DFT results

Within RPBE on rescaled rev-vdW-DF2 geometries, interstitial hydrogen just below the silicon-terminated (112) surface of tetragonal MoSi2 (1.2 H/nm², most stable site at depth ≤ 2.15 Å) (remark: the same calculation in rev-vdW-DF2 missed its lab check on pure metals) is found to have a H solution energy relative to half a gas-phase H2 molecule (negative if exothermic) of 0.82 eV and an energy relative to adsorbed H of 1.30 eV.
Within r²SCAN+rVV10 on rescaled rev-vdW-DF2 geometries, interstitial oxygen just below the silicon-terminated (110) surface of Mo3Si (1.5 O/nm², most stable site at depth ≤ 2.15 Å) (remark: the same calculation in rev-vdW-DF2 missed its lab check on pure metals) is found to have a reaction energy for H2O(g) → O(absorbed) + H2(g) (negative if exothermic) of 2.48 eV and an energy relative to adsorbed O of 3.12 eV.
Within r²SCAN+rVV10 on rescaled rev-vdW-DF2 geometries, interstitial oxygen just below the silicon-terminated (111) surface of CoSi2 (2.0 O atoms/nm², lowest-energy site 2.58–5.16 Å below the surface) (remark: the same calculation in rev-vdW-DF2 missed its lab check on pure metals; the thin clean slab is slightly more stable with its upper planes slid) is found to have a reaction energy for H2O(g) → O(absorbed) + H2(g) (negative if exothermic) of 1.22 eV and an energy relative to adsorbed O of 1.36 eV.
interstitial boron just below the copper (111) surface (2.0 B/nm², most stable site at depth ≤ 2.15 Å) was studied in r²SCAN+rVV10 on rescaled rev-vdW-DF2 geometries (remark: the same calculation in rev-vdW-DF2 missed its lab check on pure metals), where its B absorption energy E_abs referenced to gas-phase BH3 − 3/2 H2 (negative values are exothermic) equals 0.40 eV and its energy relative to adsorbed B equals -0.55 eV.
Within rev-vdW-DF2, subsurface interstitial B under the Ta(110) surface (1.6 B atoms/nm², most stable site 2.15 to 4.3 Å deep) (remark: this method missed its lab check on pure metals) is found to have a B absorption energy E_abs referenced to gas-phase BH3 − 3/2 H2 (negative values are exothermic) of -0.96 eV and an energy relative to adsorbed B of 0.11 eV.
Within RPBE on rescaled rev-vdW-DF2 geometries, interstitial H in the subsurface of Al/Ni-terminated NiAl(110) (1.4 H/nm², most stable site at depth ≤ 2.15 Å) (remark: the same calculation in rev-vdW-DF2 missed its lab check on pure metals) is found to have a H solution energy relative to half a gas-phase H2 molecule (negative if exothermic) of 0.71 eV and an energy relative to adsorbed H of 0.92 eV.
Within RPBE on rescaled rev-vdW-DF2 geometries, interstitial nitrogen just below the rhodium (100) surface (1.7 N/nm², most stable site at depth ≤ 2.15 Å) (remark: the same calculation in rev-vdW-DF2 missed its lab check on pure metals) is found to have a N absorption energy E_abs referenced to gas-phase NH3 − 3/2 H2 (negative values are exothermic) of 2.21 eV and an energy relative to adsorbed N of 1.50 eV.
subsurface interstitial N under the Ir(100) surface (1.7 N atoms/nm², most stable site up to 2.15 Å deep) was studied in r²SCAN+rVV10 on rescaled rev-vdW-DF2 geometries (remark: the same calculation in rev-vdW-DF2 missed its lab check on pure metals; the real surface reconstructs, unlike this one), where its N absorption energy E_abs referenced to gas-phase NH3 − 3/2 H2 (negative values are exothermic) equals 3.05 eV and its energy relative to adsorbed N equals 2.32 eV.